Calculations on Sn2SiGeO8 (I-4m2) with DFT-PBEsol yield an arithmetic mean of the Voigt and Reuss shear moduli of 81.33 GPa, a Young's modulus (Voigt–Reuss–Hill average) of 214.5 GPa, a C11 of 341.4 GPa, a C12 of 73.09 GPa, a C13 of 137.9 GPa and a C33 of 424.7 GPa.
With SevenNet-l3i5 (machine-learned potential), we obtain for Cu6Ba3Si2Ge (C2/m, No. 12) an arithmetic mean of the Voigt and Reuss shear moduli of 21.87 GPa, a Young's modulus (Voigt–Reuss–Hill average) of 58.18 GPa, a highest Gamma-point phonon wavenumber of the calculated cell of 339.5 cm-1, a ΔH_mix relative to BaCu2Si (R-3m) and BaCu2Ge (R-3m) of -1.727 meV atom⁻¹, a ν_VRH of 0.330 and an aggregate compressional wave velocity VP of 3.849 km/s.
With MACE-MPA-0 (machine-learned potential), we obtain for TiLu2MgO6 (R-3, No. 148) an arithmetic mean of the Voigt and Reuss shear moduli of 71.33 GPa, a Young's modulus (Voigt–Reuss–Hill average) of 180.0 GPa, a C11 of 273.6 GPa, a C12 of 119.7 GPa, a C13 of 53.47 GPa and a C33 of 179.3 GPa.
Calculations on AlAuS2 (P42/m, No. 84) with MACE-MPA-0 (machine-learned potential) yield an arithmetic mean of the Voigt and Reuss shear moduli of 6.48 GPa, a Young's modulus (Voigt–Reuss–Hill average) of 15.20 GPa, a C11 of 13.96 GPa, a C12 of -4.29 GPa, a C13 of 4.77 GPa and a C33 of 57.82 GPa.
Calculations on Mn2Fe2PdPt5Ni6 (Fmm2) with PET-OMat-S (machine-learned potential) yield an arithmetic mean of the Voigt and Reuss shear moduli of 88.59 GPa, a Young's modulus (Voigt–Reuss–Hill average) of 228.0 GPa, a highest Gamma-point phonon wavenumber of the calculated cell of 253.1 cm-1, a ΔH_mix relative to MnFePt3Ni3 (Pmmm) and MnFePd3Ni3 (Pmmm) of 0.751 meV atom⁻¹, a ν_VRH of 0.287 and an aggregate compressional wave velocity VP of 4.767 km/s.
With MACE-MPA-0 (machine-learned potential), we obtain for InCuAuTi (F-43m, No. 216) an arithmetic mean of the Voigt and Reuss shear moduli of 32.81 GPa, a Young's modulus (Voigt–Reuss–Hill average) of 90.20 GPa, a C11 of 131.7 GPa, a C12 of 114.1 GPa, a C44 of 72.33 GPa and a ν_VRH of 0.375.
With MACE-MPA-0 (machine-learned potential), we obtain for Co6NbTi5 (Immm, No. 71) an arithmetic mean of the Voigt and Reuss shear moduli of 49.34 GPa, a Young's modulus (Voigt–Reuss–Hill average) of 134.5 GPa, a ν_VRH of 0.363, an aggregate compressional wave velocity VP of 5.675 km/s, a transverse elastic wave velocity in the polycrystal of 2.634 km/s and a θD from elastic constants of 372.4 K.
With PET-OMAD-S (machine-learned potential), we obtain for Cd2ZnBeSeTe3 (Cm, No. 8) an arithmetic mean of the Voigt and Reuss shear moduli of 19.18 GPa, a Young's modulus (Voigt–Reuss–Hill average) of 50.78 GPa, a highest Gamma-point phonon wavenumber of the calculated cell of 428.1 cm-1, a ΔH_mix relative to BeZn3SeTe3 (Cm) and BeCd3SeTe3 (Cm) of 5.992 meV atom⁻¹, a ν_VRH of 0.324 and an aggregate compressional wave velocity VP of 3.605 km/s.